the TiNbO4 (100) surface [#119] (5.9 Å film) was studied in GGA-PBEsol, where its N(E) within ~0.2 eV of EF equals 0.378 states/eV per atom, its electron spin polarization in an energy window around EF equals 7.55 % and its largest local magnetic moment (spin contribution) equals 0.059 μ_B.